First-principles data

GeH<sub>4</sub> on chlorinated monoclinic HfO<sub>2</sub>(-111) with 2.3 terminal and 6.9 bridging Cl per nm², associative (non-dissociative) adsorption at 0.76 nm⁻² / rev-vdW-DF2//r2SCAN+rVV10 (remark: not checked against measurements) / adsorption energy E<sub>ads</sub> (negative = exothermic): -0.18 eV
SiHMe3 adsorbed on α-cristobalite SiO2(101) with 2.4 OSiMe3 and 2.4 OH per nm², associative (non-dissociative) adsorption at 0.61 nm⁻² / RPBE-D3//r2SCAN+rVV10 (remark: not checked against measurements; distant slab atoms move, so it may depend on the cell's size; one of several forms of this termination) / adsorption energy E<sub>ads</sub> (negative = exothermic): -0.41 eV
WCl<sub>6</sub> on clean Si(100)-p(2×2) with buckled dimers, associative (non-dissociative) adsorption at 0.85 nm⁻² / rev-vdW-DF2//r2SCAN+rVV10 (remark: the same calculation in r2SCAN+rVV10 missed its lab check; partly dissociated, with a bond stretched by over 18%; at best metastable, as a reacted form is lower in r2SCAN+rVV10) / adsorption energy E<sub>ads</sub> (negative = exothermic): -2.72 eV
TiCl<sub>4</sub> adsorbed on amorphous Al<sub>2</sub>O<sub>3</sub> (F: 7.2 nm⁻²), associative (non-dissociative) adsorption at 0.90 nm⁻² / HSE06-D3//r2SCAN+rVV10 (remark: not checked against measurements; partly dissociated, with a bond stretched by over 18%; one small patch, and a learned potential made the glass; the surface is metastable, as it has a lower form; a bond of the surface opens) / adsorption energy E<sub>ads</sub> (negative = exothermic): -1.87 eV
BHBr<sub>2</sub> on Mo(321) / r2SCAN+rVV10//rev-vdW-DF2 (remark: the same calculation in rev-vdW-DF2 missed its lab check) / E<sub>ads</sub> (negative if bound): -3.17 eV / formation energy referenced to gas-phase HBr, BH<sub>3</sub> and H<sub>2</sub>: -4.73 eV